DFT results

An O atom (neighbours Ga at 1.86 Å (which has 4 O), Ga at 1.91 Å (4 O), In at 2.11 Å (5 O); 3.36 Å from the defect) at an O vacancy holding one H (charge +1; as H on metal; the missing O was bonded to 1 In and 2 Ga; nearest metals Ga at 1.8 Å, In at 1.9 Å, Ga at 2.8 Å, Ga at 3.3 Å and Ga at 3.4 Å) in amorphous In-Ga-Zn oxide (In:Ga:Zn = 2:3:1) was studied in HSE06 on r²SCAN geometries (remark: such values missed their lab check; a learned potential made the glass), where its ¹⁷O quadrupolar coupling constant C_Q equals 5.55 MHz and its asymmetry parameter η of the electric field gradient tensor equals 0.26.
An O atom (bonded to 3 Ga; 1.68 Å from the defect) at interstitial H (charge -1; as a hydroxyl; nearest metals Ga at 2.2 Å, In at 2.6 Å, Ga at 2.8 Å, Ga at 2.8 Å and Ga at 3.1 Å) in amorphous indium gallium oxide with an atomic In:Ga ratio of 1:5 was studied in r2SCAN (remark: such values missed their lab check; a learned potential made the glass; metals trap two of the electrons, and in HSE06 such forms are almost never as stable as charge +1; includes a lasting rearrangement of the glass), where its ¹⁷O quadrupolar coupling constant C_Q equals 3.59 MHz and its asymmetry parameter η of the electric field gradient tensor equals 0.20.